Calculated properties

Task: estimate the r2SCAN result for AgPd6Se8 (R-3).
Answer: interband ε2 (3 eV) 7.4 and interband ε2 (5 eV) 5.3

Q: What does r2SCAN give for Ti6As2O (C2/m)?
A: The interband ε2 (3 eV) is 13 and the interband ε2 (5 eV) is 8.1.